Computed values

Ba2ScO4 [I4/mmm]
functional: GGA-PBEsol
density of states within about 0.2 eV of the Fermi level: 1.111 states/eV per atom

YInIr2O7 [Imma]
functional: SevenNet-l3i5 (machine-learned potential)
formation energy: -1.6 eV/atom

ordered MgSn0.5Si0.5P2 [I-4], (100)-oriented surface, 8.7 Å thick film
functional: HSE
electron affinity: 3.7 eV

CrRuIrGa [F-43m]
functional: GGA-PBEsol
remark: not the ground state
lowest optical phonon at the zone centre (negative if imaginary): 192.6 cm⁻¹

TaAsTe [Immm], (001)-oriented surface, 12.9 Å thick film
functional: r2SCAN+SOC
remark: doubtful: it includes the strain energy of another functional's geometry
surface energy: 1.1 J/m2

MgPtPdAl [F-43m]
functional: optB88-vdW
density of states within about 0.2 eV of the Fermi level: 0.363 states/eV per atom
mean Fermi velocity: 9.076 10⁵ m/s

A15 niobium stannide, substitutional Cd impurity at the Nb site, 1 out of 24
functional: r²SCAN
lattice constant a: 5.312 Å
mean distance from the doped site to its 14 nearest neighbours: 3.138 Å
change in volume per atom: 0.423 %

CoNi2 [C2/c], (001)-oriented surface, 12.0 Å thick film
functional: HSE
magnetic moment: 1.2 μB/atom

VPt2SSe5 [Cm], 2D sheet, 2L
functional: DFT-LDA
remark: doubtful: the gap is so narrow that the bands may be crossed or inverted
calculated band gap: 0.1 eV

Ti3TaGa2C2 [P3m1]
functional: AM05
density of states within about 0.4 eV of the Fermi level: 0.364 states/eV per atom

KScO2 [P63/mmc], (11-20)-oriented surface, 4.8 Å thick film
functional: DFT-LDA
electron affinity: 1.5 eV

Pt2SbSe3 [P-3], substitutional Mn impurity at the Sb site, 1 out of 6
functional: HSE
net spin moment of the cell: 4.425 μB
largest spin moment on one atom: 4.535 μB